Computed values

formula & symmetry & case & theory & remark & surface energy [J/m2] \\
\hline
InBP2 & P3m1 & (11-20) surface, 9.0 Å film & HSE06 & doubtful: it includes the strain energy of another functional's geometry & -0.16 \\
AuSnSb & Pbca & (001) surface, 6.6 Å film & PET-OMAD-S (machine-learned potential) & - & 0.39 \\
SnZn2Sc2(100) slab & P4/mbm, no. 127 & thickness t = 13.6 Å & HSE06 & doubtful: it includes the strain energy of another functional's geometry & 1.26 \\
AlYN2(100) slab & Pna21, no. 33 & thickness t = 11.9 Å & HISS+SOC & doubtful: it includes the strain energy of another functional's geometry & 1.53 \\
LaFeCoB2 & I-4m2 & (100) surface, 5.4 Å film & MACE-MPA-0 (machine-learned potential) & - & 2.04 \\
NiRhRu4(11-20) slab & P3m1, no. 156 & thickness t = 5.3 Å & r²SCAN+rVV10 & doubtful: it includes the strain energy of another functional's geometry & 3.50 \\
WNbTaSi6(110) slab & Fmm2, no. 42 & thickness t = 8.0 Å & HSE06 & doubtful: it includes the strain energy of another functional's geometry & 2.51 \\
Ni3Ta(0001) slab & P63/mmc, no. 194 & thickness t = 8.5 Å & optB86b-vdW & doubtful: it includes the strain energy of another functional's geometry & 2.53 \\
NiPtW(110) slab & I4mm, no. 107 & thickness t = 5.8 Å & PET-OMat-S (machine-learned potential) & - & 2.55 \\
CrMoW(11-20) slab & P3m1, no. 156 & thickness t = 6.5 Å & r2SCAN & - & 3.36 \\
Al3PtCo2(101) slab & P4/mmm, no. 123 & thickness t = 10.7 Å & HISS & doubtful: it includes the strain energy of another functional's geometry & 2.52 \\
Mo3Ti3Ge2Si(10-10) slab & P-62m, no. 189 & thickness t = 18.1 Å & r²SCAN+SOC & doubtful: it includes the strain energy of another functional's geometry & 2.17 \\
ScBiSe3 & P21/m & (010) surface, 3.9 Å film & PBEsol & - & 0.39 \\
TaRu3Co2Al4 & Amm2 & (010) surface, 4.2 Å film & r2SCAN & doubtful & 2.41 \\
NdSbTe & P4/nmm & (001) surface, 9.2 Å film & r²SCAN+SOC & doubtful: it includes the strain energy of another functional's geometry & -0.01 \\
TiScN(100) slab & Pnma, no. 62 & thickness t = 8.0 Å & r²SCAN+D3(BJ) & doubtful: the cells may differ in a second way, such as a distortion that only some of them made, so their differences needn't come from the stated change & 2.17 \\